First-principles data

A surface O atom (bonded to Zr, and to Hf of the adsorbate; accepting an H bond from O; 0.4 Å above the adsorbate-free surface's top heavy atom) beside the adsorbed product of the step O-H* + Hf(NMe2)4 → O-Hf(NMe2)3* + HNMe2 on (-111)-oriented monoclinic ZrO2 after surface hydroxylation (4.5 × 10¹⁴ OH/cm² in bridging sites) (coverage 0.75 per nm²) was studied in r2SCAN ΔSCF on r2SCAN+rVV10 geometries (remark: its lab check passed, but had no case like this; the product may have lower forms), where its O 1s XPS binding energy referred to the vacuum level of the surface before adsorption and calibrated to a single measured peak equals 534.45 eV, its ΔE_B(O 1s) relative to the substrate line equals -0.21 eV, its ΔBE_initial(O 1s) vs. substrate peak equals -0.26 eV and its final-state contribution to the O 1s core-level shift relative to the substrate peak equals 0.05 eV.